Calculated properties

Formula & Functional & Remark & Result \\
\hline
largely disordered La on top of a-HfSiO4, with 4.5 interfacial O atoms per nm² & r2SCAN with HSE06 band edges & a learned potential made the glass; doubtful & p-type SBH 5.127 eV \\
Ir(111) bonded to BaO(110) & r2SCAN+rVV10 & this method failed a lab check: a work of adhesion's change between two substrates & interfacial cleavage energy 1.27 J m⁻²; work of adhesion (limited to the metal's work of cohesion) 1.27 J m⁻²; Young–Dupré contact angle 124 degrees \\
SrxPb1−xZrO3 (x = 0.5)/BiLuO3, coherently strained to (001)-oriented BiLuO3 & a dielectric-dependent hybrid with spin–orbit coupling & - & valence band discontinuity ΔE_v (positive if higher in Sr0.5Pb0.5ZrO3) -0.094 eV; calculated energy gap of Sr0.5Pb0.5ZrO3 4.396 eV; calculated energy gap of BiLuO3 3.557 eV \\
Sr2Ge(001) [Pnma] on AlGaAs2(001) [P-4m2] [zincblende (100)] & r2SCAN+rVV10 & - & work of separation (WoS) 1.31 J m⁻²; shortest interatomic distance across the interface 2.43 Å; interfacial dipole energy -2.24 eV \\